compound  symmetry  case  functional  change in net magnetic moment per vacancy [μ_B]
La2WN3  Immm  neutral N vacancy  r²SCAN  1.01
FeVMoO₇  P-1, No. 2  neutral Mo-site vacancy  r2SCAN+U  0.00
Cr₃GeN  P-42₁m, No. 113  neutral N-site vacancy  r²SCAN  0.00
pyrite-type zinc diselenide  -  neutral Zn-site vacancy  r2SCAN+rVV10  0.00